rVV10 run on orthorhombic MoTiGe (space group Pnma, #62) (remark: doubtful: it includes the strain energy of another functional's geometry) finished: E_f = -0.38 eV/atom